Crystal  Symmetry  Case  Functional  Result
K$_2$Sc$_2$NpO$_6$  C2/m  -  r2SCAN  b-axis hole mass m$_h$,b 8.5 m₀; hole effective mass along the a axis 23 m₀
C$_4$H$_{10}$Hg$_2$O$_6$P$_2$  P2$_1$/c  -  r2SCAN+rVV10  theoretical smallest same-k valence-to-conduction gap with SOC 3.86 eV
C$_7$H$_2$Br$_2$FN  P2$_1$/c  -  r2SCAN+rVV10  m$_e$* 4.30 m₀
K$_6$PuO$_6$  R-3  -  r2SCAN  Pugh's ratio B/G 1.44; longitudinal sound velocity 3.58 km s⁻¹; transverse sound velocity 2.15 km s⁻¹; v$_m$ 2.38 km s⁻¹; θ$_{Debye}$ 267 K; minimum lattice contribution to the thermal conductivity 0.62 W/mK
Pt$_4$SnSb$_3$  Pmm2  -  r2SCAN  occupation n_5d per Pt atom 9.0; mean energy of the filled platinum 5d states measured from the Fermi level -3.93 eV; occupation n_5s per Sn atom 1.5; mean energy of the filled tin 5s states measured from the Fermi level -7.87 eV; occupation n_5p per Sn atom 2.5; mean energy of the filled tin 5p states measured from the Fermi level -3.99 eV
Fr$_2$AuO$_2$  I4/mmm  -  r2SCAN+rVV10  occupation n_5d per Au atom 9.1; mean energy of the filled gold 5d states measured from the Fermi level -3.94 eV; occupation n_2p per O atom 5.0; mean energy of the filled oxygen 2p states measured from the Fermi level -2.60 eV
RbPuTe$_2$  P6$_3$/mmc  -  r2SCAN+rVV10 shifted to the HSE06 gap  RI at 589 nm (polarization ⊥ c) 2.96; c-axis refractive index at 589 nm 2.38
RhIrP$_6$  C2/m  193Ir nuclear gamma resonance (NGR) spectrum  r2SCAN  chemical isomer shift of Ir relative to iridium metal 0.52 mm/s
strontium orthogermanate (Sr$_2$GeO$_4$)  Pnma  -  r2SCAN+SOC  spin-splitting energy ΔE (VB) 0.00 meV; valence-band spin-splitting coefficient α 0.00 eV Å; spin splitting of the conduction band 0.00 meV; conduction-band spin-splitting constant α 0.00 eV Å
KNaSnS$_2$  C2/m  -  r2SCAN+rVV10  m$_e$* 0.64 m₀
Na3PtGa3O8  R-3m  -  r2SCAN  distance to the convex hull 0.0 meV per atom; atomization energy per atom 4.48 eV/atom; density 5.99 g/cm3; formation energy per atom including spin-orbit coupling -1.806 eV/atom
BaIn$_2$Se$_4$  I422  -  r2SCAN+rVV10  In quadrupolar coupling constant C$_Q$ (absolute value) 57.9 MHz; frequency of the uppermost In NQR line 9.55 MHz; Se-site V$_{zz}$ -23.2 ×10²¹ V/m²; EFG asymmetry (Se) 0.18
Y$_2$Ni$_2$Ga  Cmmm  -  r2SCAN  atomic volume 18.9 Å^3/atom
C$_{36}$H$_{38}$  P-1  -  r2SCAN+rVV10  minimum carbon–hydrogen bond distance d$_{min}$ 1.08 Å; distance between nearest carbon atoms 1.21 Å
BaNi$_4$In$_6$  I-42m  -  r2SCAN  mean ε2 over 800–2500 nm (interband only, no Drude term) 32
Pd$_2$PtB  Imm2  -  r2SCAN  colour parameter L* 81; CIE 1976 a* coordinate 2; b* value 6; C* value in CIELAB color space 6